## trigonal NiZnSn₂ in P-3m1, no. 164, (10-10) face, 14.4 Å thick film
PBE results
work function: 4.32 eV

## rhombohedral NiFe in R-3m, no. 166, (11-20) face, 7.5 Å thick film
PBE results
work function: 4.20 eV